- GeSi₃ (I4̄2d, tetragonal), (1 1 0)-oriented surface, H-capped slab of thickness 3.9 Å: HSE06 electron affinity 2.62 eV
- Cl₆CsInMn (P312, trigonal), (112̄0)-oriented surface, 6.5 Å thick: vdW-DF2 electron affinity 4.69 eV